DFT results

strontium iron indium oxide (Sr4Fe3InO12) in No. 229 | r2SCAN+U | logarithmic volume derivative of the magnetic moment: 0.46 | bulk modulus (K): 154 GPa
lanthanum cobalt iridium phosphide (LaCoIrP2) in No. 119 | DFT-r2SCAN | logarithmic volume derivative of the magnetic moment: 12.1 | bulk modulus (K): 120 GPa
manganese titanium selenide (MnTiSe4) in No. 12 | r2SCAN+rVV10 | logarithmic volume derivative of the magnetic moment: 0.05 | bulk modulus (K): 27.7 GPa
Zr3Fe2Pd2As4 in Pm | DFT-r2SCAN | logarithmic volume derivative of the magnetic moment: 1.22 | bulk modulus (K): 121 GPa
strontium iron scandium oxide (Sr3Fe2ScO9) in No. 164 | r2SCAN+U | logarithmic volume derivative of the magnetic moment: 0.60 | bulk modulus (K): 151 GPa
yttrium cobalt rhodium carbide (Y2CoRhC) in No. 123 | DFT-r2SCAN | logarithmic volume derivative of the magnetic moment: 1.54 | bulk modulus (K): 120 GPa
Ni3Cu2 in R-3m | DFT-r2SCAN | logarithmic volume derivative of the magnetic moment: 2.47 | bulk modulus (K): 190 GPa
Mn-Ag-Au compound MnAg2Au6 in No. 12 | DFT-r2SCAN | logarithmic volume derivative of the magnetic moment: 0.21 | bulk modulus (K): 135 GPa